r²SCAN run on Mg₃Y₃Zn₂Al, (101̄0)-oriented film, ~13 Å thick, indexed on the ordered crystal's axes, outermost Y replaced by Gd (remark: doubtful: the cells may differ in a second way, such as a distortion that only some of them made, so their differences needn't come from the stated change) finished: workfunction = 3.58 eV
HSE run on Pb5MgTeSe3S2 (I4mm) finished: heat of formation = -0.63 eV/atom
r²SCAN+SOC run on RhAu₃Cu₄ (C2/m) finished: electronic density of states near the Fermi level (within about 0.2 eV) = 0.310 states/eV per atom
PBEsol+DMFT run on RhPt₄, (110)-oriented film, roughly 9 Å in thickness, a {210} face of the cubic parent, outermost platinum substituted with cobalt finished: maximum long-time d-shell magnetic moment in the paramagnetic phase = 1.833 μB, largest instantaneous d-shell moment m_inst = 2.022 μB, mass enhancement m*/m = 4.311